DFT results

HSE06+D3 run on LiZrCl4 (P2/m) finished: calculated energy gap = 1.41 eV
HSE06 run on Cs2NaCoCl6 (Fm-3m) finished: calculated energy gap = 3.01 eV
G0W0 from r²SCAN run on Cs4(N3)3Br (Im-3, #204), start: r²SCAN finished: lowest direct r2SCAN+G0W0 bandgap = 6.82 eV, G₀W₀/r²SCAN gap difference Eg(direct) − Eg(fundamental) = 0.41 eV
r²SCAN run on Ti2Nb3 (I4/mmm, #139) finished: cell volume per atom = 17.5 A^3/atom
r²SCAN run on Nb2Sn (Cmcm, #63) finished: formation energy per atom = 0.00 eV/atom
r²SCAN with spin-orbit coupling run on BiInTe (R-3m, #166) finished: E_inv (r2SCAN, negative for inverted bands) = -0.84 eV
HSE06 run on TlLaBrCl3 (Pmc2_1, #26) finished: calculated energy gap = 4.34 eV
r²SCAN+rVV10 run on Si2N2IBr (C2) finished: cell volume per atom = 20.2 A^3/atom